Calculated properties

Task: estimate the r2SCAN result for a Si dangling bond (backed by two N and one O) with Al in place of the Si near the interface of SiO2 on Si3N4 (in the amorphous Si3N4, 0.7 Å away from interface 2) (remark: one site in one model; the glass itself may hold the carrier; includes a wider rearrangement of the stack; the same calculation in HSE06 missed its lab check).
Answer: thermodynamic charge-state transition energy (0/-1) measured from the valence band top of amorphous Si3N4 3.10 eV